Simulation summary

When C12H5Cl2F4Hg2NO2 in P21 is calculated with r2SCAN+rVV10, the theoretical direct gap Eg,dir with spin-orbit coupling included is 2.80 eV.

When Ag2TlCsF6 in R3 is calculated with r2SCAN, the theoretical direct gap Eg,dir with spin-orbit coupling included is 1.06 eV.

We ran r2SCAN on ordered W0.5Mo0.5O3 in P2_1/c and found that its theoretical direct gap Eg,dir with spin-orbit coupling included is 0.91 eV.

We ran r2SCAN+rVV10 on Ag2Na3RbSb2 in Pm and found that its theoretical direct gap Eg,dir with spin-orbit coupling included is 1.03 eV.

When SrScNpO6 in P-31c is calculated with r2SCAN, the theoretical direct gap Eg,dir with spin-orbit coupling included is 1.20 eV.

We ran r2SCAN on WSrON2 in Pmc2_1 and found that its theoretical direct gap Eg,dir with spin-orbit coupling included is 1.18 eV.

When UPb2Na2Se6 in C2/m is calculated with r2SCAN+rVV10, the theoretical direct gap Eg,dir with spin-orbit coupling included is 0.59 eV.

We ran r2SCAN on Ba3RbSbO6 in R-3c and found that its theoretical direct gap Eg,dir with spin-orbit coupling included is 3.28 eV.